[r²SCAN with HSE06 band edges] PtGe on AlGaSb2(001) (remark: this method failed a lab check: a barrier's change between two contacts on one III–V crystal; this method failed a lab check: a barrier's change between two nitrides or other such compounds on Si or Ge): electron barrier height = 0.53 eV, hole barrier height = 0.32 eV
[r²SCAN with HSE06 band edges] HfGa₃ in contact with Si(001) (remark: this method failed its lab check): electron barrier height = 0.18 eV, hole barrier height = 0.94 eV
[r²SCAN+rVV10] ZnGeAs₂(101)/ZnSiAs₂(101) heterojunction, coincidence cell 2 (remark: not checked against measurements): hole barrier from ZnGeAs₂ into ZnSiAs₂ = 0.23 eV, electron barrier from ZnSiAs₂ into ZnGeAs₂ = -0.50 eV
[r²SCAN+rVV10 with HSE06 band edges] Ag(111)–olivine-type Mg₂SiO₄(100) interface: electron barrier height = 3.69 eV
[r²SCAN+rVV10 with dielectric-dependent hybrid r²SCAN band edges] cubic CdS(110)/BeTe(110) heterojunction (remark: this method missed its lab check): electron barrier from BeTe into CdS = -1.65 eV
[HSE06 with spin–orbit coupling] CdₓMg₁₋ₓSe (x = 0.1875)/HgₓCd₁₋ₓS (x = 0.25) heterostructure (substrate: InP(001)): electron barrier from Cd₀.₁₈₇₅Mg₀.₈₁₂₅Se into Hg₀.₂₅Cd₀.₇₅S = -1.200 eV, hole barrier from Cd₀.₁₈₇₅Mg₀.₈₁₂₅Se into Hg₀.₂₅Cd₀.₇₅S = -0.210 eV, calculated band gap E_g of Cd₀.₁₈₇₅Mg₀.₈₁₂₅Se = 3.011 eV, calculated band gap E_g of Hg₀.₂₅Cd₀.₇₅S = 1.602 eV
[r²SCAN+rVV10 with HSE06 band edges] InAs(110)/cubic CuI(110) heterojunction (remark: not checked against measurements): hole barrier from InAs into CuI = 0.34 eV, electron barrier from CuI into InAs = -1.93 eV
[r²SCAN+rVV10] Y(0001)–scheelite-type HfGeO₄(112) interface (remark: this method failed its lab check): ideal work of separation (W_sep) = 3.18 J/m², work of adhesion (capped at twice the metal surface energy) = 2.42 J/m², wetting angle θ = 0 deg
[r²SCAN with HSE06 band edges] Nb3Pt on Ge(111) (remark: this method failed its lab check): electron barrier height = 0.70 eV, hole barrier height = -0.04 eV
[r²SCAN with HSE06 band edges] crystalline Nb₃TiN₄ deposited on amorphous HfO₂ (remark: a learned potential made the glass; doubtful): hole barrier height = 4.319 eV
[r²SCAN+rVV10] NdSb(100)/Bi(011̄5) interface: separation work = 0.51 J/m², shortest nearest-neighbour distance across the interface = 3.21 Å, contact potential difference Φ(NdSb) − Φ(Bi) = 0.02 eV
[DFT (r2SCAN)] Mn₃Co deposited on amorphous Al₂O₃ (remark: a learned potential made the glass; this method failed a lab check: effective work function on HfO₂): eWF = 4.335 eV
[hybrid DFT (HSE06)] Ga substituting for Si at the TiSi(010)/Si(110) interface, 1.59 × 10¹⁴ atoms per square centimeter (remark: an idealized interface; the same calculation in r2SCAN failed its lab check): n-type SBH modulation by the interfacial dopant, relative to the undoped contact = 0.13 eV
[DFT (r2SCAN)] amorphous Ge₀.₉Sm₀.₁O₁.₉₅ in contact with GaN (remark: a learned potential made the glass): gate insulator density ρ_ins = 3.948 g/cm³, optical permittivity of the dielectric = 2.690
[HSE06 with spin–orbit coupling] Al₀.₁₈₇₅Ga₀.₈₁₂₅As₀.₉₃₇₅Sb₀.₀₆₂₅/GaAs heterostructure (substrate: GaAs(001)): electron barrier from Al₀.₁₈₇₅Ga₀.₈₁₂₅As₀.₉₃₇₅Sb₀.₀₆₂₅ into GaAs = -0.106 eV, hole barrier from Al₀.₁₈₇₅Ga₀.₈₁₂₅As₀.₉₃₇₅Sb₀.₀₆₂₅ into GaAs = 0.009 eV, calculated band gap E_g of Al₀.₁₈₇₅Ga₀.₈₁₂₅As₀.₉₃₇₅Sb₀.₀₆₂₅ = 1.401 eV, calculated band gap E_g of GaAs = 1.304 eV
[r²SCAN with HSE06 band edges] CoAl in contact with BP(110) (remark: this method failed a lab check: a barrier's change between two contacts on one III–V crystal; this method failed a lab check: a barrier's change between two nitrides or other such compounds on Si or Ge): electron barrier height = 1.39 eV, hole barrier height = 0.56 eV
[r²SCAN+rVV10 with HSE06 band edges] Ga₂AsP(001) [zincblende (100)]/WO₃(001) heterojunction: hole barrier from Ga₂AsP into WO₃ = 2.10 eV, electron barrier from WO₃ into Ga₂AsP = 2.19 eV
[r²SCAN+rVV10 with HSE06 band edges] I-42d MgGeP2(101) on I-42d AgAlSe2(101), fit 4 (remark: this method missed its lab check): hole barrier from MgGeP₂ into AgAlSe₂ = 0.05 eV, electron barrier from AgAlSe₂ into MgGeP₂ = -0.18 eV
[r²SCAN+rVV10 with HSE06 band edges] Sb₂Se₃(100)/PbZrO₃(100) heterojunction: hole barrier from Sb₂Se₃ into PbZrO₃ = 0.68 eV, electron barrier from PbZrO₃ into Sb₂Se₃ = -1.52 eV
[r²SCAN+rVV10] Ag₃Sn(100)/Li₃N(112̄0) interface (remark: this method failed a lab check: work of separation): separation work = 1.27 J/m²
[r²SCAN with HSE06 band edges] YZn in contact with AlGaN₂(101̄0) (remark: this method failed its lab check): electron barrier height = 2.33 eV, hole barrier height = 1.85 eV
[r²SCAN+rVV10 with HSE06 band edges] R3m ZrCl2(0001) on R-3 MgTiO3(0001): hole barrier from ZrCl₂ into MgTiO₃ = 2.21 eV, electron barrier from MgTiO₃ into ZrCl₂ = -1.69 eV
[DFT (r2SCAN)] amorphous Ta₀.₉Sr₀.₁O₂.₃₅ in contact with 4H-SiC (remark: a learned potential made the glass): gate insulator density ρ_ins = 6.821 g/cm³, optical permittivity of the dielectric = 3.843
[r²SCAN+rVV10] Im-3m Mo(110) on Fddd RuAl2(001): shortest nearest-neighbour distance across the interface = 2.50 Å, interface dipole Δ = 0.21 eV